Crystal, Space group, Case, Functional, Remark, "Distance from the Cl atom to its nearest neighbour, Al (charge +3) [Å]"
cubic InAl₃P₄, "P4̄3m, no. 215", "chlorine interstitial defect, ordered alloy", HSE06, the guest may have taken a host atom's site, 2.34